HSE06 ΔSCF on r2SCAN+rVV10 geometries run on β-Si3N4(0001) termination carrying 6.0 NH2 + 6.0 NH per nm², surface N atom (bonded to 2 H and Si, and to Zr of the adsorbate; donating an H bond to N; level with the adsorbate-free surface's top heavy atom; one of 3 alike) beside the adsorbed product of the step N-H* + ZrCl4 → N-ZrCl3* + HCl, θ = 0.67 nm⁻² (remark: its lab check passed, but had no case like this; the product may have lower forms) finished: N 1s BE (vs. E_vac of the adsorbate-free surface, one-point calibration to experiment) = 402.22 eV, N 1s core-level shift with respect to the substrate line = 1.78 eV
r2SCAN ΔSCF on r2SCAN+rVV10 geometries run on OH-terminated α-cristobalite SiO2(101) bearing 4.9 single Si–OH groups per square nanometer, N atom (in a molecule with no bond to the surface; bonded to H and 2 C; donating an H bond to O) of intact adsorbed pyrrole, θ = 0.61 nm⁻² (remark: its lab check passed, but had no case like this) finished: N 1s BE (vs. E_vac of the adsorbate-free surface, one-point calibration to experiment) = 405.70 eV